DFT-PBEsol run on Co (#194), [-12-10] step on the (10-10) surface, monolayer-high step on the unreconstructed (40-41) vicinal surface, 15.8 Å wide terraces with closely spaced top two planes, edge termination second lowest in PBEsol energy, with 6-fold coordinated Co as its least coordinated atom finished: drop in ledge energy per repeat length on geometry optimization = 129 meV, number of missing neighbors within 2.92 Å per step period, in excess of those of the terraces = 3, repeat distance along the step = 2.45 angstrom, h_step = 2.13 angstrom